PBEsol run on MgCd2SSe2 [P-3m1] (remark: doubtful: the gap is so narrow that the bands may be inverted) finished: CBM effective mass = 0.21 mₑ
PBE run on SnZn₂GeO₆ [R3], (0001)-plane biaxial strain: +0.75% finished: CBM effective mass = 0.18 mₑ
PBEsol run on Sr₃PCl₃ [Pm-3m] finished: CBM effective mass = 0.41 mₑ
PBE run on GaInS₂, two-dimensional crystal, using the InGaSe₂ cell parameters finished: CBM effective mass = 0.20 mₑ
PBEsol run on BaTi2O5 [C2], -3.6% biaxial strain in the (100) plane finished: CBM effective mass = 0.93 mₑ
PBEsol run on In3AlN4 [P3m1] (remark: doubtful: the gap is so narrow that the bands may be inverted) finished: CBM effective mass = 0.05 mₑ
PBE run on TiS2 [P63mc], on the lattice of SnS2 finished: CBM effective mass = 0.38 mₑ; vs observed: TiS2 (C6 (CdI2 type), P-3m1): electron mass = 1.5 m_e (9e+20 carriers per cm³, 298 K, n-type, slightly Ti-rich)
PBE run on Sc4Al3N7 [Immm], +2.4% biaxial strain in the (001) plane finished: CBM effective mass = 0.42 mₑ
PBEsol+D3 run on 4H-silicon carbide, (0001)-plane biaxial strain: -3% finished: CBM effective mass = 0.34 mₑ; vs observed: unstrained SiC (4H, P63mc): electron mass = 0.36 m_e (300 K)
PBE run on Pb₄SSe₂Te [C2/m], +2% strain applied along the [010] axis (remark: doubtful: the gap is so narrow that the bands may be inverted) finished: CBM effective mass = 0.12 mₑ
LDA run on Be₂RbBO₃F₂ [R32], under uniaxial strain of -3% in the [0001] direction, other dimensions fixed finished: CBM effective mass = 0.54 mₑ
LDA run on Al₃Ga₅Te₈ [P3m1] (remark: doubtful: the gap is so narrow that the bands may be inverted) finished: CBM effective mass = 0.29 mₑ
r2SCAN run on BaCsI₃ [Pnma] finished: CBM effective mass = 1.03 mₑ
revPBE run on KTaO3 [Pm-3m], +0.8% biaxial strain in the (111) plane (remark: doubtful: the result may have an error that comes from the set-up or the analysis) finished: CBM effective mass = 0.42 mₑ; vs observed: unstrained KTaO3 (perovskite, Pm-3m): electron mass = 0.8 m_e (density-of-states, Seebeck coefficient)
PBE run on Ta₂LiKO₆ [Pmm2] finished: CBM effective mass = 0.48 mₑ
PBE run on Al₄SbAs₃ [P-43m] finished: CBM effective mass = 0.13 mₑ
r²SCAN+rVV10 run on VTaO₅ [Pm], at a pressure of 3 GPa (remark: doubtful) finished: CBM effective mass = 1.46 mₑ
LDA run on HfSn4S10 [P-3m1] finished: CBM effective mass = 0.47 mₑ
PBEsol run on orthorhombic ZnSiN2 [Pna21], -0.5% biaxial strain in the (001) plane finished: CBM effective mass = 0.33 mₑ
PBE run on SnSi4C5 [R3m] finished: CBM effective mass = 0.39 mₑ
LDA run on TiSi₂O₆ [C222], (100)-plane biaxial strain: +1.2% finished: CBM effective mass = 2.77 mₑ
r2SCAN run on Li2ScYS4 [C2/m] (remark: doubtful) finished: CBM effective mass = 0.55 mₑ
r2SCAN run on GeSn3O8 [P2/m] finished: CBM effective mass = 0.22 mₑ
r2SCAN run on Zr₂PbBaO₆ [Pmm2], (001)-plane biaxial strain: +2% (remark: doubtful) finished: CBM effective mass = 0.77 mₑ